Formula & Symmetry & Method & Density of states within about 0.2 eV of the Fermi level [states/eV per atom] \\
\hline
Mo2Co3Al & P4/mmm & vdW-DF3-opt2 & 0.517 \\